When zinc-blende GaN (F-43m) (wavelength: 193) is calculated with HSE06, the HSE06 refractive index at 193 nm is 2.66 and the HSE06 birefringence at 193 nm is 0.000.